PET-OMat-S (machine-learned potential) run on PtPdSi in #216, substitutional arsenic impurity at the silicon site (As(Si)), 1 in 8 finished: ΔE_sub = 1.55 eV
DFT (LDA) run on Cu2TlTe2 in I4/mmm, Ag substituting for Cu, 1 in 10 (remark: doubtful: it includes the strain energy of another functional's geometry) finished: ΔE_sub = 0.18 eV
PET-OMat-S (machine-learned potential) run on Ta2W2GeSi7 in #8, substitutional arsenic impurity at the germanium site (As(Ge)), 1 in 4 finished: ΔE_sub = -0.15 eV
DFT-PBE run on body-centered tetragonal In, substitutional germanium impurity (Ge(In)), 1 in 27 (remark: doubtful: it includes the strain energy of another functional's geometry) finished: ΔE_sub = 0.47 eV